Calculated properties

According to RPBE, a single antimony adatom at a close-packed step of Pt(100) has a step-foot site energy referenced to the terrace of 0.143 eV.

According to PBEsol, a single Ni adatom at a close-packed step of V(110) (remark: the adatom is metastable, as it's lower once it enters or rearranges the surface) has a step-foot site energy referenced to the terrace of -0.552 eV.

At the RPBE level, a single Hf adatom at a B step (with a triangular microfacet) of Ag(111) (remark: the adatom is metastable, as it's lower once it enters or rearranges the surface) shows a step-foot site energy referenced to the terrace of -0.832 eV.